{"compound": "Co2AgAl", "space_group": "P3m1", "method": "v2-sregTM", "net magnetic moment [μB/atom]": 0.85}
{"compound": "Sc2In3GaN6", "space_group": "C2/m, monoclinic", "system": "neutral In-on-Sc antisite, 36-atom host supercell, chemical potentials taken from the elemental phases", "method": "HSE06", "remark": "doubtful: it includes the strain energy of another functional's geometry", "formation energy [eV]": 4.51}
{"compound": "dizirconium silicide (Zr2Si)", "space_group": "I4/mcm, tetragonal", "method": "HISS", "density of states within about 0.4 eV of the Fermi level [states/eV per atom]": 0.352}
{"compound": "Mo3Zn2N", "space_group": "P4132, cubic", "system": "substitutional O on the N site, site fraction 1/4", "method": "GAM", "calculated gap between filled and empty levels [eV]": 0.000}
{"compound": "HfZr2Cu", "space_group": "P4/mmm, tetragonal", "system": "neutral Cu-on-Zr antisite, cell size N_atoms = 32", "method": "r²SCAN", "density of states within about 0.4 eV of the Fermi level [states/eV per atom]": 0.876}
{"compound": "NbIr", "space_group": "P4/mmm, tetragonal", "system": "substitutional Al on the Nb site, doped with 6.25% aluminum", "method": "r²SCAN", "lattice constant a [Å]": 2.868, "lattice constant c [Å]": 3.830, "mean distance from the doped site to its 12 nearest neighbours [Å]": 2.793, "change in volume per atom [%]": -0.606}
{"compound": "SrPd2P4", "space_group": "I4/mmm, tetragonal", "system": "(100) facet, film thickness 3.4 Å", "method": "GGA-PBEsol", "surface energy [J/m2]": 0.87}
{"compound": "TiRhP", "space_group": "P-62m, hexagonal", "method": "SevenNet-l3i5 (machine-learned potential)", "remark": "without LO-TO splitting", "highest zone-center phonon frequency [cm-1]": 307}
{"compound": "ScTiIr", "space_group": "Pnma, orthorhombic", "system": "(100) facet, film thickness 9.7 Å", "method": "GGA-PBEsol", "work function [eV]": 3.03}
{"compound": "ScZrCoGe2", "space_group": "C2/m", "system": "Ti substituting for Sc, 25% Ti", "method": "r²SCAN", "density of states within about 0.4 eV of the Fermi level [states/eV per atom]": 0.578}
{"compound": "Sn3Ge4C", "space_group": "P3m1", "method": "HSE12s", "density of states within about 0.4 eV of the Fermi level [states/eV per atom]": 0.100}
{"compound": "Zr2IrPtSi2", "space_group": "Pmn21", "system": "(100) surface, 3.9 Å film", "method": "GGA-PBEsol", "remark": "doubtful: the average over energy may be far from the value at the Fermi level itself, and can even change the other way", "density of states within about 0.2 eV of the Fermi level [states/eV per atom]": 0.873}